Within transition-state theory on optB88-vdW//r2SCAN+rVV10 (no better than guessing on published processes), the initial uptake of bis(ethylcyclopentadienyl)ruthenium after the inhibitor benzotriazole (100 Pa; a layer with a one-molecule gap in each cell wherever it stays) on bare Ru(0001) vs. methylated a-SiO$_{2}$ as a SiOCH model (2.8 nm⁻² Si-CH$_{3}$, 1.4 nm⁻² OH) (under 10 Pa of precursor) (remark: r2SCAN+rVV10 missed its lab check on sticking probabilities; first steps on ideal surfaces, not a film's selectivity; one patch of a glass that a learned potential made; the slab may have a lower form; this approach missed its lab check on selectivity; uptake on Ru(0001) may be too high; uptake on SiOCH may be too high) is found to have a log10 of the Ru(0001)/SiOCH uptake rate ratio at 250 °C of 14.7 and a log10 of the Ru(0001)/SiOCH uptake rate ratio at 350 °C of 12.4.